First-principles data

- low-density a-InGaZnO4 (ρ = 4.75 g/cm³), In atom (bonded to 5 O at 2.00 to 2.31 Å), defect-free, quenched sample 7: r²SCAN with semicore states (remark: such values missed their lab check, which had only other elements; a learned potential made the glass) nuclear quadrupole interaction constant C_Q(¹¹⁵In) 308 MHz